First-principles data

- MoSi2 (space group Fm-3m): PET-MAD-S 1.6 (machine-learned potential) energy relative to the P6222 phase 821.5 meV per atom
- silica (space group No. 141): non-SCC DFTB (tight binding) energy relative to the P6222 phase 309.4 meV per atom
- Mg2Ni (space group Fm-3m): EAM (force field) energy relative to the P6222 phase 285.2 meV per atom
- tungsten disilicide (space group No. 191): PW91 (remark: doubtful: it includes the strain energy of another functional's geometry) energy relative to the P6222 phase 610.4 meV per atom
- CO2 (space group P42/mnm): vdW-DF-cx (remark: doubtful: it includes the strain energy of another functional's geometry) energy relative to the P6222 phase 720.6 meV per atom
- SnO2 (space group P3121): DFT-PBE energy relative to the P6222 phase -71.42 meV per atom
- titanium dioxide (space group No. 152): PET-OMat-S (machine-learned potential) energy relative to the P6222 phase -0.17 meV per atom
- lutetium phosphate (space group No. 14): DFT-PBE (remark: doubtful: it includes the strain energy of another functional's geometry) energy relative to the P6222 phase 23.50 meV per atom
- cadmium fluoride (space group No. 136): PBEsol+D3(BJ) energy relative to the P6222 phase -377.6 meV per atom
- tantalum disilicide (space group No. 225): DFT (r2SCAN) (remark: doubtful: it includes the strain energy of another functional's geometry) energy relative to the P6222 phase 931.0 meV per atom
- rutile germanium dioxide (space group No. 136): DFT (r2SCAN) (remark: doubtful: it includes the strain energy of another functional's geometry) energy relative to the P6222 phase -169.5 meV per atom